Simulation summary

Crystal  Space group  Case  Method  Specific surface energy [J m⁻²]
Ti2PdN  R-3m  (11-20) surface, 7.3 Å film  r2SCAN meta-GGA  2.17
Mg2Zn2Al  P4/mbm  (100) surface, 6.6 Å film  PET-OMAD-S (machine-learned potential)  0.96